{"formula": "Ta2Nb3Ru", "sg": "Cmmm", "case": "(010) surface, 13.6 Å film", "xc": "BEEF-vdW", "remark": "doubtful: it includes the strain energy of another functional's geometry", "surface energy [J/m2]": 2.44}